Calculations on CsCuCoS2 (I-4m2) (+4.5% uniaxial strain along [001], other dimensions held) with MACE-MPA-0 (machine-learned potential) yield a strain energy of 7.193 meV per atom and a uniaxial stress σ (positive in tension) of 2.281 GPa.
With GGA-PBEsol, we obtain for CsY₂TlTe₄ (P6̄m2) an atomic volume of 35.3 Å^3/atom.